one Si atom on free-standing monolayer h-BN with a mono-H-terminated tetravacancy (one N and its three neighbours removed, 6 terminated rim atoms), permeation TS | r²SCAN+rVV10 | highest harmonic wavenumber of the guest with the sheet frozen 297 1/cm | 2nd largest harmonic wavenumber from the guest-only partial Hessian (sheet frozen) 285 1/cm